{"formula": "cesium hexaiodostannate(IV)", "sg": "Fm-3m", "case": "-1.5% biaxial strain in the (001) plane", "xc": "PET-MAD-S 1.6 (machine-learned potential)", "strain energy per atom [meV per atom]": 0.998, "average in-plane stress (σxx + σyy)/2 (tensile > 0) [GPa]": -0.254}
{"formula": "AsSbSeTe2", "case": "free-standing 2D crystal, +1.5% biaxial strain in its plane", "xc": "PBE", "strain energy per atom [meV per atom]": 3.268, "average in-plane stress (tensile positive) [N/m]": 1.267}
{"formula": "beta-CoGa", "case": "-4.5% biaxial strain in the (001) plane", "xc": "PET-MAD-S 1.6 (machine-learned potential)", "strain energy per atom [meV per atom]": 23.70, "average in-plane stress (σxx + σyy)/2 (tensile > 0) [GPa]": -6.174}
{"formula": "SrHgPBr", "sg": "Pmm2", "case": "+2% uniaxial strain along [010]", "xc": "revPBE+D3(BJ)", "strain energy per atom [meV per atom]": 1.636, "uniaxial stress (tension positive) [GPa]": 0.932}
{"formula": "InAlN2", "sg": "I-42d", "case": "+3.6% biaxial strain in the (001) plane", "xc": "PBEsol+D3(BJ)", "strain energy per atom [meV per atom]": 17.53, "average in-plane stress (σxx + σyy)/2 (tensile > 0) [GPa]": 6.035}
{"formula": "YScInN3", "sg": "I4mm", "case": "-3% biaxial strain in the (100) plane, other dimensions held", "xc": "PBEsol", "strain energy per atom [meV per atom]": 33.67, "average in-plane stress (σxx + σyy)/2 (tensile > 0) [GPa]": -15.06}
{"formula": "Mn6SnGeC2", "sg": "P4/mmm", "case": "-3% biaxial strain in the (001) plane", "xc": "PET-OMat-S (machine-learned potential)", "strain energy per atom [meV per atom]": 24.94, "average in-plane stress (σxx + σyy)/2 (tensile > 0) [GPa]": -13.12}
{"formula": "GeSi8C", "sg": "Imm2", "case": "+3.38% shear strain between [010] and [100]", "xc": "PBE", "strain energy per atom [meV per atom]": 3.211, "shear stress τ [GPa]": 1.689}
{"formula": "Al2PAs", "sg": "R3m", "case": "-0.75% biaxial strain in the (0001) plane", "xc": "GFN1-xTB (tight binding)", "strain energy per atom [meV per atom]": 1.132, "average in-plane stress (σxx + σyy)/2 (tensile > 0) [GPa]": -1.142}
{"formula": "Si2GeO6", "sg": "C2", "case": "+1.5% uniaxial strain along [100]", "xc": "PET-OMAD-S (machine-learned potential)", "strain energy per atom [meV per atom]": 0.528, "uniaxial stress (tension positive) [GPa]": 0.869}
{"formula": "GeSi3O8", "sg": "P3", "case": "-1% biaxial strain in the (0001) plane", "xc": "PET-OMAD-S (machine-learned potential)", "strain energy per atom [meV per atom]": 0.620, "average in-plane stress (σxx + σyy)/2 (tensile > 0) [GPa]": -0.624}
{"formula": "vacancy-ordered double perovskite cesium hexachlorostannate(IV)", "case": "+1.5% biaxial strain in the (001) plane, other dimensions held", "xc": "PET-MAD-S 1.6 (machine-learned potential)", "strain energy per atom [meV per atom]": 1.038, "average in-plane stress (σxx + σyy)/2 (tensile > 0) [GPa]": 0.343}
{"formula": "CuAu-ordered Ga2SbAs", "sg": "P-4m2", "case": "+0.5% biaxial strain in the (001) plane", "xc": "PBE", "strain energy per atom [meV per atom]": 0.291, "average in-plane stress (σxx + σyy)/2 (tensile > 0) [GPa]": 0.436}
{"formula": "TaV3O8", "sg": "Amm2", "case": "-0.5% uniaxial strain along [010]", "xc": "MACE-MPA-0 (machine-learned potential)", "strain energy per atom [meV per atom]": 0.121, "uniaxial stress (tension positive) [GPa]": -0.583}
{"formula": "CaOsO3", "sg": "I4/mcm", "case": "+1.5% uniaxial strain along [110]", "xc": "PET-MAD-S 1.6 (machine-learned potential)", "strain energy per atom [meV per atom]": 1.485, "uniaxial stress (tension positive) [GPa]": 2.677}
{"formula": "NaSb3O9", "sg": "P6/mmm", "case": "-1% biaxial strain in the (0001) plane", "xc": "PBE", "strain energy per atom [meV per atom]": 3.409, "average in-plane stress (σxx + σyy)/2 (tensile > 0) [GPa]": -3.663}
{"formula": "CdZn4O5", "sg": "Cm", "case": "-1.6% biaxial strain in the (001) plane", "xc": "MACE-MPA-0 (machine-learned potential)", "strain energy per atom [meV per atom]": 2.615, "average in-plane stress (σxx + σyy)/2 (tensile > 0) [GPa]": -1.982}
{"formula": "ferrous sulfide", "case": "free-standing 2D crystal, +0.75% uniaxial strain in its plane, at right angles to a shortest lattice vector", "xc": "SevenNet-l3i5 (machine-learned potential)", "strain energy per atom [meV per atom]": 0.395, "2D uniaxial stress σ (positive in tension) [N/m]": 0.539}
{"formula": "ZrNb5N6", "sg": "R32", "case": "+4.5% biaxial strain in the (10-10) plane", "xc": "PET-MAD-S 1.6 (machine-learned potential)", "strain energy per atom [meV per atom]": 74.39, "average in-plane stress (σxx + σyy)/2 (tensile > 0) [GPa]": 24.28}
{"formula": "Pb8Cd2S5Te5", "sg": "Cm", "case": "+2% uniaxial strain along [100], other dimensions held", "xc": "SevenNet-0 (machine-learned potential)", "strain energy per atom [meV per atom]": 1.626, "uniaxial stress (tension positive) [GPa]": 0.850}
{"formula": "wurtzite SiGe", "sg": "P63mc", "case": "-2.4% biaxial strain in the (11-20) plane", "xc": "PET-OMAD-S (machine-learned potential)", "strain energy per atom [meV per atom]": 12.05, "average in-plane stress (σxx + σyy)/2 (tensile > 0) [GPa]": -3.865}
{"formula": "La4LuSc3O12", "sg": "P-1", "case": "+2% uniaxial strain along [001], other dimensions held", "xc": "PET-MAD-S 1.6 (machine-learned potential)", "strain energy per atom [meV per atom]": 3.635, "uniaxial stress (tension positive) [GPa]": 4.213}
{"formula": "cubic barium titanium oxide", "sg": "Pm-3m", "case": "-3% biaxial strain in the (111) plane, other dimensions held", "xc": "PBE", "strain energy per atom [meV per atom]": 33.16, "average in-plane stress (σxx + σyy)/2 (tensile > 0) [GPa]": -14.11}
{"formula": "ScGaAl2N4", "sg": "Cm", "case": "+2.4% biaxial strain in the (010) plane, other dimensions held", "xc": "PBEsol", "strain energy per atom [meV per atom]": 16.45, "average in-plane stress (σxx + σyy)/2 (tensile > 0) [GPa]": 8.958}